Calculated properties

InSc2N3 [Amm2], Zn substituting for In (site 1 of 2), 1 in 4 / DFT-HSE06 (remark: doubtful) / total spin moment per cell: 0.000 Bohr magnetons / maximum local spin moment: 0.001 Bohr magnetons
D019 Ni3Sn, neutral missing Sn atom (v(Sn)), 24 atoms per supercell / DFT-PBEsol (remark: doubtful) / total spin moment per cell: 0.544 Bohr magnetons